Simulation summary

compound; space group; system; method; remark; result; measured
V2AlO4; Imma, orthorhombic; Mn-for-vanadium substitution (6-fold site), substituted fraction x = 1/8; PBEsol; -; "near-Fermi-level density of states (DOS, window half-width ≈ 0.4 eV) 0.488 states/eV per atom; spin polarization near EF 83.84 %; total magnetic moment per cell 21.98 μ_B; largest local spin magnetic moment μ_spin 3.841 μ_B"; -
CoNiBr4; P2/m, monoclinic; -; rev-vdW-DF2; -; enthalpy of formation -0.54 eV atom⁻¹; -
CsNaPdI2Br4; I-4m2, tetragonal; -; PET-MAD-S 1.6 (machine-learned potential); -; highest phonon frequency at q = 0 for the cell used in the calculation 247.1 1/cm; -
HfGeSiN4; I2_12_12_1, orthorhombic; -; MACE-MPA-0 (machine-learned potential); doubtful: it relaxed to a cell whose proportions differ from the given one's by over 8%; enthalpy of formation -0.83 eV atom⁻¹; -
TiZr2N3; P-3m1, trigonal; neutral Ti vacancy defect, 24-atom supercell, elemental reference states; MACE-MPA-0 (machine-learned potential); -; formation enthalpy 3.31 eV; -
GaTaC2; R3m; (11-20) surface, 8.6 Å film; PBE0@PBE; -; theoretical energy band gap 1.98 eV; -
Si3H; -; two-dimensional (2D) nanosheet, bromine replacing the outermost hydrogen; PBE; -; "⟨dNN⟩ 2.308 Å; geometric thickness (center to center of the outermost atoms) 11.57 Å; nearest-neighbour separation between a substitutional atom and the host film 2.249 Å"; -
diamond cubic Si; Fd-3m; (001) surface, 13.6 Å film, hydrogen-capped; HSE06; -; E_vac − E_CBM 3.66 eV; -
orthorhombic disilver sulfate(010) surface; -; 5.7 Å thin film; LDA; doubtful: it includes the strain energy of another functional's geometry; specific surface energy 0.60 J/m²; -
Mg3ZnTe4; P6_3mc, hexagonal; -; PBE+D3(BJ); doubtful: it includes the strain energy of another functional's geometry; enthalpy of formation -0.66 eV atom⁻¹; -
LuSc2N3(010) surface; Immm, orthorhombic; 4.6 Å thin film; PBE; -; "⟨dNN⟩ 2.167 Å; geometric slab thickness excluding atomic radii 2.404 Å; minimum nearest-neighbour distance 2.136 Å"; -
TaTi4C5; R-3m, rhombohedral; N-for-C substitution (site 2 of 3), 20% N-doped; PBEsol; -; "lattice constant a 3.055 Å; c 37.29 Å; ⟨d⟩ from the doped site to its 6 NNs 2.185 Å; relative change in volume per atom -0.911 %"; -
Ti2ZnSi; Pmmm, orthorhombic; -; RPBE; -; near-Fermi-level density of states (DOS, window half-width ≈ 0.4 eV) 0.752 states/eV per atom; -
GeSb2STe3; R3m; neutral Ge vacancy, 28-atom cell; LDA; -; theoretical electronic gap between occupied and empty levels 0.000 eV; -
NaSbSSe(11-20) surface; R3m, rhombohedral; 6.1 Å thin film; PET-OMat-S (machine-learned potential); -; specific surface energy 0.39 J/m²; -
CdZnPF(11-20) surface; P-6m2, hexagonal; 8.1 Å thin film; PBEsol; -; theoretical energy band gap 0.87 eV; -
MoReS2Te2; Imm2; N substituting for S (next to 1 Mo and 2 Re), 25% N; LAK; doubtful: the average over energy may be far from the value at the Fermi level itself, and can even change the other way; near-Fermi-level density of states (DOS, window half-width ≈ 0.4 eV) 0.436 states/eV per atom; -
Ga3Al2P2As3(100) surface; Imm2, orthorhombic; 8.0 Å thin film; PET-OMat-S (machine-learned potential); -; specific surface energy 0.68 J/m²; -
HfWO4(101) surface; P4/mmm, tetragonal; 11.5 Å thin film; PBEsol; -; "⟨dNN⟩ 2.062 Å; geometric slab thickness excluding atomic radii 10.37 Å; minimum nearest-neighbour distance 1.926 Å"; -
indium monoantimonide-I(110) surface; -; 6.9 Å thin film; HSE03; -; ionisation energy 4.87 eV; ionisation energy 4.77 eV (single crystal, (110) face, 300 K, p-type, 5e14 cm-3, photoelectric emission)
Mg2Y4Ni2CuAg; Amm2; -; PET-OMat-S (machine-learned potential); -; V/N 21.7 Å³ per atom; -
In2O3; C2/m; -; HSE06@PBE; -; theoretical energy band gap 2.53 eV; In2O3 (cubic bixbyite, Ia-3): optical gap 3.75 eV
WTiO4; Cmmm, orthorhombic; -; PBEsol; -; "lattice constant a 6.632 Å; cell length b 6.861 Å; c 2.840 Å; D_calc 7.600 g/cm3; ⟨dNN⟩ 1.971 Å; average distance d_avg from W to the 6 nearest atoms 1.999 Å"; -
Zn2GeP2Cl2; C2, monoclinic; -; MACE-MPA-0+D3(BJ) (machine-learned potential); -; enthalpy of formation -0.33 eV atom⁻¹; -